ordered Cs0.5Rb0.5CuSb0.5P0.5 (space group No. 164) by PET-OMat-S (machine-learned potential) → Hill shear modulus 6.82 GPa, Hill-averaged Young's modulus 19.05 GPa, C11 59.00 GPa, C12 55.50 GPa, C13 8.64 GPa, C33 40.67 GPa
FeMn3Ni3 (space group No. 160) by PET-OMat-S (machine-learned potential) → Hill shear modulus 103.7 GPa, Hill-averaged Young's modulus 253.1 GPa, C11 317.5 GPa, C12 90.57 GPa, C13 45.86 GPa, C33 358.4 GPa